DFT results

| Compound | Space group | Theory | Bulk elastic modulus [GPa] |
|---|---|---|---|
| Li2Ga2S3Se | C2 | PET-OMAD-S (machine-learned potential) | 43 |